Computed values

Ge on the Zn site in ordered inverse spinel dizinc stannate [P4_122] (Wyckoff 4a site, 6-fold coordinated by O, mean neighbour distance 2.13 Å) was studied in DD-RSH-CAM (remark: a further charge may be stable; a lower state may be missing), where its most positive thermodynamically stable charge state equals 2 e and its lowest thermodynamically stable charge state equals 0.00 e. An O atom (neighbours Ga at 1.88 Å (which has 4 O), Zn at 1.99 Å (4 O), Zn at 2.00 Å (4 O), Zn at 2.05 Å (4 O); 2.63 Å from the defect) at interstitial H (charge 0; as H on metal; nearest metals Zn at 1.7 Å, In at 2.2 Å, Ga at 2.7 Å, Ga at 3.1 Å and Ga at 3.2 Å) in amorphous InGaZnO4 was studied in r²SCAN (remark: a learned potential made the glass; the structure isn't a minimum in HSE06; this form is never the stable one in HSE06), where its N_s↑ − N_s↓ in the atom's PAW sphere equals 0.002 electrons and its p-electron spin moment of the atom within its PAW sphere equals 0.063 electrons. An H atom (neighbours Ga at 1.67 Å (which has 4 O), In at 2.04 Å (5 O); nearest O at 2.48 and 2.49 Å) at an O vacancy holding one H (charge 0; as H on metal; the missing O was bonded to 3 In and 1 Ga; nearest metals Ga at 1.8 Å, In at 2.2 Å, In at 2.4 Å, In at 2.8 Å and Ga at 3.0 Å) in amorphous In-Ga oxide (In:Ga = 1:2) was studied in LAK on r2SCAN geometries (remark: a learned potential made the glass; this form is never the stable one in HSE06), where its N_s↑ − N_s↓ in the atom's PAW sphere equals 0.006 electrons. gaseous IrO2(OH)2 (name: dihydroxodioxoiridium) was studied in ωB97M-V//ωB97X-D3(BJ), where its O 2p character of the excess-electron orbital in the relaxed anion equals 91 %, its Ir 5d character of the excess-electron orbital in the relaxed anion equals 7 % and its r_rms of the extra electron's orbital in the relaxed anion equals 1.9 Å. Within HSE06 on r2SCAN+rVV10 geometries, 2H-MoSe2 (P63/mmc) with Ta on 12.5% of the Mo sites (2.0×10²¹ cm⁻³) (bulk layered crystal, periodic array of neutral dopants, at the undoped r2SCAN+rVV10 lattice, no spin-orbit coupling) (remark: not checked against measurements) is found to have an energy of the conduction valley at 0.25 of the way from K to H relative to the band edge (undoped host) of 0.171 eV, a change on doping in the energy of the conduction valley at 0.25 of the way from K to H relative to the band edge of 0.027 eV, a depth of the valence valley at K below the valence band edge (undoped host) of 0.274 eV and a change on doping in the depth of the valence valley at K below the valence band edge of 0.066 eV. An O atom (bonded to 2 In and 2 Zn; 3.12 Å from the defect) at interstitial H (charge +1; as a hydroxyl; nearest metals Zn at 2.3 Å, In at 2.5 Å, Zn at 2.6 Å, In at 2.6 Å and In at 2.8 Å) in amorphous In-Ga-Zn-O (In:Ga:Zn = 2:2:1) was studied in r²SCAN (remark: not checked against measurements; a learned potential made the glass; without the cell's charged background, about 0.2 eV higher per unit of positive charge; with the core hole its sign may differ), where its initial-state O 1s core-level binding energy shift relative to the O average in the defect-free film equals 0.05 eV and its O 1s binding energy shift in the initial-state approximation, relative to the same atom without the defect equals 0.06 eV. the reaction TiCl2* + H* → TiCl* + HCl* on Al-terminated γ-TiAl(110) was studied in RPBE//rev-vdW-DF2 (remark: may include the slab's own magnetism), where its barrier height from the separately adsorbed reactants equals 2.17 eV. Within ωB97M-V/SMD//B3LYP-D4 with no outer waters, aqueous [MoF(OH)3(H2O)2]⁻ (octahedral, quartet) is found to have a Mo-F bond order (Wiberg) of 0.47, a smallest WBI between Mo and coordinated OH⁻ of 0.48, a Mo–OH Wiberg bond order (highest value) of 0.57, a minimum molybdenum–water Wiberg bond index of 0.24 and a max. WBI(Mo–OH2) of 0.26.